LAK on r²SCAN geometries gives an O atom (bonded to 2 In and 2 Zn; 3.86 Å from the defect) at interstitial H (charge -1; as a hydroxyl; nearest metals Ga at 2.5 Å, In at 2.7 Å, Zn at 3.0 Å, In at 3.4 Å and In at 3.5 Å) in amorphous InGaZnO4 cooled from the melt at 270 K/ps (remark: such values missed their lab check; a learned potential made the glass; it may ionize in a larger cell; metals trap two of the electrons, and in HSE06 such forms are almost never as stable as charge +1) a ¹⁷O quadrupole coupling C_Q (eQV_zz/h) of -1.13 MHz.